| crystal | space group | system | theory | remark | result |
|---|---|---|---|---|---|
| baddeleyite-type hafnium dioxide | - | Mg atom occupying a Hf lattice site complexed with a Ti atom occupying a Hf lattice site (Mg(Hf)–Ti(Hf)) | r²SCAN | - | E(0/2-) - E_VBM 0.54 eV; E(2-/3-) - E_VBM 3.92 eV |
| Ruddlesden–Popper Ba3Sn2O7 | - | Ba vacancy (V(Ba)), 4e site (0, 0, 0.19) | r2SCAN with HSE06 band edges | further charges may be stable | E(-/2-) - E_VBM 1.10 eV; E_CBM - E(-/2-) 2.44 eV |
| rhombohedral barium titanium oxide | R3m, #160 | Nb atom occupying a Ti lattice site (Nb(Ti)) | HSE06 | further charges may be stable | E(+/0) - E_VBM 3.40 eV; E_CBM - E(+/0) 0.80 eV |
| ordered BaSe0.5S0.5 | R-3m, #166 | N atom occupying a S lattice site (N(S)) | r2SCAN+rVV10 with HSE06 band edges | - | E(0/-) - E_VBM 1.82 eV; E_CBM - E(0/-) 1.08 eV |